Computed values

OH-terminated α-cristobalite SiO2(101), 4.9 single SiOH/nm², reaction O-AlEt2* + OH → O-AlEt(OH)* + Et (ligand's substitution by a radical; following O-H* + AlEt3 → O-AlEt2* + C2H6; the grafted Al is bonded to one O and one OH of the surface), surface cell area 1.63 nm² | r2SCAN+rVV10 | Al-O distance at the transition state (a bond that the reaction forms) 1.77 Å | Al-C distance at the transition state (a bond that the reaction breaks) 2.37 Å | lower bound on the transition state's imaginary frequency 29 cm-1